Q: What does harmonic transition-state theory on rev-vdW-DF2 give for the dissociation of adsorbed CHNH into adsorbed CH and NH on the Si-terminated NbSi$_2$(10$\bar{1}$2) surface (remark: this method missed its lab check on barriers; the surface itself rearranges)?
A: The 300 °C reverse rate constant per site at unit coverages, log10(k/s⁻¹) is -2.6.

Q: What does harmonic transition-state theory on RPBE//rev-vdW-DF2 give for the H$_2$* + F* → HF* + H* step on the Al-terminated (100) facet of RuAl (remark: a lower minimum than the products' lies just after the saddle)?
A: The 300 °C reverse rate constant per site at unit coverages, log10(k/s⁻¹) is 12.2.

Q: What does harmonic transition-state theory on rev-vdW-DF2 give for CH$_3$C* dissociation to CH$_3$* + C* over the Si-terminated C54-TiSi$_2$(111) slab (remark: this method missed its lab check on barriers; the surface itself rearranges)?
A: The 300 °C reverse rate constant per site at unit coverages, log10(k/s⁻¹) is 1.5.

Task: estimate the harmonic transition-state theory on optB88-vdW//rev-vdW-DF2 result for the O-transfer step from adsorbed WO$_2$Cl$_2$ to the W(110) surface, WO$_2$Cl$_2$* → WOCl$_2$* + O* (remark: the same calculation in rev-vdW-DF2 missed its lab check on barriers; the saddle has no imaginary mode on a rigid slab; it probably has a faster way to split; further bonds break past the saddle).
Answer: 300 °C reverse rate constant per site at unit coverages, log10(k/s⁻¹) 5.0 and log10 of the reactive uptake coefficient per gas-surface collision at T = 300 °C 0.0

Task: estimate the harmonic transition-state theory on rev-vdW-DF2 result for loss of one I atom from adsorbed AlH(CH$_3$)$_2$I to the surface, forming AlH(CH$_3$)$_2$* and I*, on Al-terminated Al$_3$Ti(110) (remark: this method missed its lab check on barriers; the path may not begin at the reactant's pose).
Answer: 300 °C reverse rate constant per site at unit coverages, log10(k/s⁻¹) 11.2

Q: What does harmonic transition-state theory on r2SCAN+rVV10//rev-vdW-DF2 give for the reaction Ru(CH2CHCHCH2)(PhEt)* → Ru(cyclo[C(CH2CH2)CHCHCHCHCH])(CH2CHCHCH2)* + H* on Ru(10-15) (PhEt: ethylbenzene) (remark: the same calculation in rev-vdW-DF2 missed its lab check on barriers; a bond is so stretched that an adsorbate may be little more than its pieces; DFT didn't follow the whole path; further bonds break past the saddle)?
A: The 300 °C reverse rate constant per site at unit coverages, log10(k/s⁻¹) is -7.1.

Q: What does harmonic transition-state theory on RPBE//rev-vdW-DF2 give for the reaction Co(tmeda)Cl2* + Al(N(CH3)2)2* → Co(tmeda)Cl* + Al(N(CH3)2)2Cl* on Al/Co-terminated CoAl(110) (tmeda: tetramethylethylenediamine) (remark: close to its periodic image, so may depend on the cell's size; only an estimate, as no saddle converged)?
A: The 300 °C reverse rate constant per site at unit coverages, log10(k/s⁻¹) is -4.5.

Task: estimate the harmonic transition-state theory on r2SCAN+rVV10//rev-vdW-DF2 result for the reaction HCl* → Cl* + H* on Ni/Si-terminated NiSi(111) precovered with 3.5 Cl per nm² (1.16 nm² cell) (remark: the same calculation in rev-vdW-DF2 missed its lab check on clean surfaces' barriers; the layer rearranges into a higher form than its reference, and a lower one may exist).
Answer: 300 °C reverse rate constant per site at unit coverages, log10(k/s⁻¹) 1.1

Q: What does harmonic transition-state theory on r2SCAN+rVV10//rev-vdW-DF2 give for the reaction CoH(PF3)3* → Co(PF3)3* + H* on Co/Si-terminated CoSi(100) (remark: the same calculation in rev-vdW-DF2 missed its lab check on barriers; the slab's lower magnetic state isn't used)?
A: The 300 °C reverse rate constant per site at unit coverages, log10(k/s⁻¹) is 9.9.

Q: What does harmonic transition-state theory on optB88-vdW//rev-vdW-DF2 give for the reaction AlH3* + CuI* → AlH3I* + Cu* on Cu(111) (remark: the same calculation in rev-vdW-DF2 missed its lab check on barriers; a bond is so stretched that an adsorbate may be little more than its pieces; close to its periodic image, so may depend on the cell's size; the barrier may be too low, as DFT didn't follow the whole path; no saddle was found on the path)?
A: The 300 °C reverse rate constant per site at unit coverages, log10(k/s⁻¹) is 11.9.

Task: estimate the harmonic transition-state theory on rev-vdW-DF2 result for dissociation of adsorbed SiCl$_2$I$_2$ into SiCl$_2$I* and I* on Si-terminated t-MoSi$_2$(112) (tetragonal) (remark: this method missed its lab check on barriers).
Answer: 300 °C reverse rate constant per site at unit coverages, log10(k/s⁻¹) 0.8 and log10 of the reactive uptake coefficient per gas-surface collision at T = 300 °C 0.0

Task: estimate the harmonic transition-state theory on rev-vdW-DF2 result for the reaction Mo(N(CH3)2)(NH)* + H* → Mo(NH)* + HN(CH3)2* on Mo/N-terminated β-Mo2N(001) (remark: this method missed its lab check on barriers; the program warned about an electronic state; the saddle is only one stage's, and another may be higher; a much lower path may exist; DFT didn't follow the whole path).
Answer: 300 °C reverse rate constant per site at unit coverages, log10(k/s⁻¹) 6.4

Task: estimate the harmonic transition-state theory on RPBE//rev-vdW-DF2 result for the surface reaction SiH$_4$_ads → SiH$_3$_ads + H_ads on Mo(110) with 1.7 × 10¹⁴ cm⁻² of preadsorbed (CH$_3$)$_3$CN (supercell area of 1.75 nm²) (remark: an adsorbed state may be short-lived; no saddle was found on the path).
Answer: 300 °C reverse rate constant per site at unit coverages, log10(k/s⁻¹) 9.9

Task: estimate the harmonic transition-state theory on r2SCAN+rVV10//rev-vdW-DF2 result for WOF$_4$(a) + Si(a) → WOF$_3$(a) + SiF(a) on tetragonal WSi$_2$(112) (Si-terminated) (remark: the same calculation in rev-vdW-DF2 missed its lab check on barriers; the surface itself rearranges).
Answer: 300 °C reverse rate constant per site at unit coverages, log10(k/s⁻¹) -9.3

Task: estimate the harmonic transition-state theory on RPBE//rev-vdW-DF2 result for the reaction NH3* + Cl* → NH2* + HCl* on Si-terminated TiSi(210) (axes b < c < a).
Answer: 300 °C reverse rate constant per site at unit coverages, log10(k/s⁻¹) 12.2

Task: estimate the harmonic transition-state theory on r2SCAN+rVV10//rev-vdW-DF2 result for the reaction Si2H6* + Br* → SiH3SiH2* + HBr* on Si-terminated ZrSi2(021) (axes c < a < b) (remark: the same calculation in rev-vdW-DF2 missed its lab check on barriers; probably too high; only an estimate, as no saddle converged).
Answer: 300 °C reverse rate constant per site at unit coverages, log10(k/s⁻¹) 11.4